Simulation summary

| Crystal | Space group | Case | Method | Remark | Surface energy [J/m2] |
|---|---|---|---|---|---|
| hexagonal Mg6RhBi2 | P-62m | (10-10) face, t_film = 14.0 Å | HSE03 | doubtful: it includes the strain energy of another functional's geometry | 0.4 |